DFT results

substitutional Ti on the Ga site at the 180° domain wall lying in the (213̄0) plane of wurtzite GaN, an IDB* broken by a kink at every 2.5 cells, which steps forward by shifting these kinks along, carrying one defect of charge +1 on every 87 Å² of wall by r2SCAN+rVV10 → shortest bond length of Ti at its most favourable position at the domain wall 1.90 angstrom, Ti Bader charge at the energetically favoured wall site 2.05 e, distance from Ti to its nearest bonded neighbor in the preferred domain 1.92 angstrom, Bader charge of Ti in its preferred domain 2.05 e